Simulation summary

r2SCAN + spin-orbit coupling predicts that monoclinic K3GaF6 (P2_1/c) has a valence spin splitting of 0.00 meV, a valence spin splitting coefficient α of 0.00 eV Å, a conduction spin splitting of 0.00 meV and a conduction spin splitting coefficient α of 0.00 eV Å.

r2SCAN+rVV10 predicts that 99Ru Mössbauer spectroscopy of orthorhombic La3RuSb (Pnma) has an isomer shift against Ru metal (Ru) of 0.31 mm/s, a quadrupole coupling (Ru) of 0.80 mm/s, a field gradient Vzz (Ru) of 10.4 ×10²¹ V/m² and a field gradient's asymmetry (Ru) of 0.87.

r²SCAN predicts that hexagonal RbMo3Se3 (P6_3/m) has a reflectance (450 nm) of 41 %, a reflectance (550 nm) of 37 %, a reflectance (633 nm) of 33 % and a reflectance (650 nm) of 33 %.

r2SCAN+U predicts that Fe3Sb(PO4)6 (R3) (remark: metallic, and in good metals electrons carry most of the heat) has a bulk over shear modulus of 1.29, a longitudinal sound speed of 5.14 km/s, a transverse sound speed of 3.18 km/s, a mean sound speed of 3.50 km/s, a Debye temperature of 441 K and a minimum lattice thermal conductivity of 1.1 W/(m K).